Calculated properties

| compound | symmetry | system | method | remark | result |
|---|---|---|---|---|---|
| tetragonal Mo₂Co | I4/mcm | - | HSE06 | - | calculated bandgap 0.0 eV |
| trigonal Zr₂TiHfS₈ | P3̄m1 | - | r²SCAN+rVV10 | - | calculated minimum direct band gap 0.706 eV |
| SrCaY4O8 | Amm2 | - | PBEsol | doubtful | directionally averaged hole effective mass (harmonic mean) 1.353 mₑ |
| rhombohedral Pb₄SrTe₅ | R3̄m | - | PET-MAD-S 1.6 (machine-learned potential) | - | lowest q = 0 optical phonon frequency ν_opt (minus sign if imaginary) 27.54 cm⁻¹ |
| monoclinic Ru₄IrRh₃Co₆ | Pm | - | PBEsol | - | calculated bandgap 0.0 eV |
| tetragonal manganese aluminum (MnAl) | P4/mmm | all spins aligned parallel | PBEsol | - | average volume per atom 13 Å^3/atom |
| NiHf | R-3m | - | r²SCAN+rVV10 | doubtful: it includes the strain energy of another functional's geometry | energy relative to the P31m phase 285.8 meV/atom |
| monoclinic MgHf₂N | C2/m | - | r2SCAN | - | theoretical density 9.626 g/cm3; mean nearest-neighbour distance 2.466 Å; lattice constant a 5.560 Å; lattice parameter b 3.210 Å; unit-cell parameter c 7.862 Å; ∠(a, c) of the conventional cell 103.6 degrees |
| C16H28CuN2O2 | C2/c | -1.5% biaxial strain in the (100) plane | rVV10 | - | net magnetization 0.0 μB/atom |
| tetragonal MoMn₂Al₅ | I4/mmm | uniaxially strained by -4.5% along [100] | r2SCAN | - | average volume per atom 14 Å^3/atom |
| tetragonal Cs₂CrClBr₅ | I4mm | biaxially strained by -2.4% in the (001) plane | AM05 | - | electronic DOS in a window of about ±0.2 eV centered on the Fermi energy 0.836 states/eV per atom; near-EF spin polarization 74.50 %; highest spin magnetic moment among all atomic sites 2.474 Bohr magnetons |
| orthorhombic Pd₂B | Pnnm | uniaxially strained by -2.4% along [010] | PBEsol | - | electronic DOS in a window of about ±0.2 eV centered on the Fermi energy 0.273 states/eV per atom; strain energy per atom 1.851 meV/atom; σ (uniaxial, tension positive) -1.798 GPa |
| tetragonal Rh₄AuMg₃ | I4₁/amd | under 2.5 GPa | PBEsol | - | electronic DOS in a window of about ±0.4 eV centered on the Fermi energy 0.831 states/eV per atom |
| trigonal Sn₅SSe₉ | P3m1 | - | r²SCAN+D3(BJ) | - | C13 12.06 GPa; C33 27.87 GPa; C44 9.03 GPa; isotropic Poisson ratio (VRH) 0.244 |
| monoclinic C₇Si₅ | Pm | - | r2SCAN | - | average volume per atom 9 Å^3/atom |
| monoclinic C₁₀H₁₀Br₄N₂Pt | C2/m | - | RS-DDH+SOC | - | calculated minimum direct band gap 2.367 eV |
| trigonal Mg₂HgMnTe₄ | P3m1 | - | HSE06 | not the ground state | net magnetization 0.6 μB/atom |
| YRuPt | Imma | - | HLE17 | - | electronic DOS in a window of about ±0.2 eV centered on the Fermi energy 0.739 states/eV per atom |
| C3H5N9 | P-1 | at 1.5 GPa | HSE06+BSE | - | electron–hole binding energy of the lowest direct excitonic state 1.276 eV; energy of the first bright exciton 3.651 eV; refractive index at 589 nm including excitonic effects 1.825 |
| tetragonal CdRuNi₂C | P4/mmm | - | PBEsol | without LO-TO splitting | maximum zone-center phonon frequency (no LO-TO splitting) 514 cm⁻¹ |
| trigonal Ba₃CaSn₂O₉ | P3̄m1 | - | vdW-DF-C09 | - | calculated bandgap 0.0 eV |
| tetragonal InAl₄As₄Sb | I4̄m2 | (001)-plane biaxial strain: +2.4%, cell clamped out of plane | PBEsol | - | electron effective mass m* 0.06 mₑ |
| tetragonal Ti₄Ag₃Au₅ | I4mm | I4mm atomic arrangement with 40% mixed pairs | r2SCAN | - | theoretical density 12.02 g/cm3; mean nearest-neighbour distance 2.795 Å; lattice constant a 4.321 Å; unit-cell parameter c 22.20 Å |
| cubic Co₇Ge | Fm3̄m | - | optB86b-vdW | - | electronic DOS in a window of about ±0.2 eV centered on the Fermi energy 1.348 states/eV per atom; near-EF spin polarization -71.13 %; highest spin magnetic moment among all atomic sites 1.597 Bohr magnetons |
| alpha-molybdenum diboride | P6/mmm | uniaxially strained by +1% along [11̄00] | LDA | - | electronic DOS in a window of about ±0.2 eV centered on the Fermi energy 0.476 states/eV per atom; average vF 6.643 10⁵ m/s; strain energy per atom 1.330 meV/atom; σ (uniaxial, tension positive) 4.815 GPa |
| Pt4AuCu5 | P4/mmm | - | r2SCAN | doubtful: it includes the strain energy of another functional's geometry | formation energy from the elements -0.1 eV atom⁻¹ |
| ZnSnBi2 | Fm-3m | - | MACE-MPA-0 (machine-learned potential) | - | formation energy from the elements 0.2 eV atom⁻¹ |
| triclinic Pt₆Cu₈SnPb | P1̄ | - | r2SCAN | - | largest Pt–ligand distance in the first coordination shell 2.864 Å |
| orthorhombic KTl₃I₄ | Cmmm | - | PBEsol | - | formation energy from the elements -1.0 eV atom⁻¹ |
| orthorhombic TiWCo₅Pt | Pmm2 | - | PBEsol | - | Debye temperature derived from elastic moduli 511.7 K |
| trigonal Sn₃HfS₃Se₅ | P3m1 | biaxially strained by -1% in the (0001) plane | r²SCAN+rVV10 | - | median of the energy distribution of optical transitions 4.971 eV; strain energy per atom 2.451 meV/atom; mean biaxial stress (tension positive) -1.543 GPa |
| hexagonal ScAuGa | P6̄2m | - | r2SCAN | - | theoretical density 9.460 g/cm3; mean nearest-neighbour distance 2.738 Å; lattice constant a 7.312 Å; unit-cell parameter c 3.544 Å; smallest separation between any gold atom and another atom 2.667 Å |